Computed values

- neutral Y atom interacting with a neutral Ag atom in vacuum, lowest electronic state found, head-on collision, by centre-of-mass energy: scalar-relativistic MP2 (remark: not checked against measurements) minimum approach distance at an energy of 3000 eV 0.4811 Å
- neutral Cr atom interacting with a neutral Lu atom in vacuum, lowest electronic state found, head-on collision, by centre-of-mass energy: scalar-relativistic PBE0 (remark: not checked against measurements) minimum approach distance at an energy of 1000 eV 0.620 Å, minimum approach distance at an energy of 3000 eV 0.4475 Å
- neutral As atom interacting with a neutral Ag atom in vacuum, lowest electronic state found, head-on collision, by centre-of-mass energy: scalar-relativistic LDA (remark: not checked against measurements) minimum approach distance at an energy of 1000 eV 0.637 Å, minimum approach distance at an energy of 3000 eV 0.4594 Å
- neutral Te atom interacting with a neutral Pb atom in vacuum, lowest electronic state found, head-on collision, by centre-of-mass energy: scalar-relativistic Hartree-Fock (remark: not checked against measurements; lacks spin-orbit coupling, which matters here) minimum approach distance at an energy of 1 eV 2.151 Å, minimum approach distance at an energy of 3 eV 2.049 Å, minimum approach distance at an energy of 10 eV 1.853 Å, minimum approach distance at an energy of 30 eV 1.607 Å, minimum approach distance at an energy of 100 eV 1.311 Å